Calculated properties

HSE06 hybrid DFT run on wurtzite AlN, Cr(Al) center, charge -2, spin 5/2, about C3v symmetry, nucleus: Al with 4 N at 1.87 to 1.90 Å, 5.3 Å from the atom with the most spin, mean of 6 alike (remark: the isotropic part lacks core polarization) finished: principal ²⁷Al hyperfine value (smallest in size) = 1.12 MHz, principal ²⁷Al hyperfine value (middle in size) = 1.14 MHz, principal ²⁷Al hyperfine value (largest in size) = 1.64 MHz
HSE06 hybrid DFT run on α-Al2O3 (R-3c), Co(i) center, charge +1, spin 1, about S6 symmetry, nucleus: Al with 6 O at 1.83 to 2.03 Å, 2.81 Å from the atom with the most spin, mean of 6 alike (remark: the isotropic part lacks core polarization) finished: principal ²⁷Al hyperfine value (smallest in size) = 1.00 MHz, principal ²⁷Al hyperfine value (middle in size) = -1.53 MHz, principal ²⁷Al hyperfine value (largest in size) = -1.56 MHz